r2SCAN meta-GGA gives LiMg₂TcN₄ (space group I-42m) a volume of 13 Å³ per atom.
HSE06 hybrid DFT predicts that BeAsP (space group P2₁) has a static permittivity of 8.
a learned potential, on a structure that the potential relaxed and DFT didn't gives HfNbSb (space group Pnma) a volume by a learned potential, on a structure that it relaxed and DFT didn't of 20.27 Å³ per atom, a formation energy by a learned potential, on a structure that it relaxed and DFT didn't of -0.542 eV per atom and an energy above rivals by a learned potential, on a structure that it relaxed and DFT didn't of -19 meV per atom.
r2SCAN+rVV10, from the optical spectrum predicts that BaHgSbP (space group P4/nmm) has a plasma energy of the free electrons of 4.39 eV.
r2SCAN meta-GGA predicts that ScTh₂TaO₈ (space group P2) has a net moment of 0.0 μB per atom.
HSE06 hybrid DFT gives PbI₂ (space group Pmmn) a computed least direct gap of 2.70 eV. As measured, PbI2 (P-3m1) has a band gap of 2.52 eV (bulk crystal).
r2SCAN meta-GGA gives SrCaBe4Si4 (space group P4/mmm) a density of 2.92 g/cm³, an energy above competing phases of 51 meV/atom, a cohesive energy of 4.00 eV/atom and a states at Fermi level of 0.18 per eV per atom.
r2SCAN+rVV10 predicts that KCa₂YO₄ (space group Cm) has an energy of formation of -3.1 eV per atom.